Task: estimate the EAM (force field) result for ZrPtNi₃Pd (#160) (remark: doubtful: the cell and its end members may not have kept one structure).
Answer: energy of mixing from ZrPtNi4 and ZrPtPd4 in the F-43m structure 65.25 meV/atom